| crystal | space group | system | theory | remark | result |
|---|---|---|---|---|---|
| SiO2 | P3121 | α-quartz structure, in biaxial tension in (11-20), equal strains in the plane, free along its normal | GGA-PBEsol | past the first instability in r2SCAN | average in-plane true stress at 26% biaxial strain 40.2 GPa |
| cubic ruthenium aluminide | Pm-3m | (100) biaxial tension, equal in-plane strains, zero out-of-plane normal stress | GGA-PBEsol | - | average in-plane true stress at 0.8% biaxial strain 2.66 GPa; average in-plane true stress at 2% biaxial strain 6.46 GPa; average in-plane true stress at 4% biaxial strain 12.3 GPa; average in-plane true stress at 6% biaxial strain 17.7 GPa; average in-plane true stress at 8% biaxial strain 22.4 GPa; average in-plane true stress at 10% biaxial strain 26.1 GPa |